Calculated properties

tetragonal Ir2MgSc2Sb2 (space group No. 115) / r2SCAN meta-GGA / density 9.25 g/cm³ / energy above competing phases 82 meV/atom / cohesive energy 4.97 eV/atom
Be (space group R-3m) / vdW-DF3-opt2 / density 1.92 g/cm³ / energy above competing phases 20 meV/atom / states at Fermi level 0.05 per eV per atom; vs measured: Be (α, P63/mmc): density 1.85 g/cm³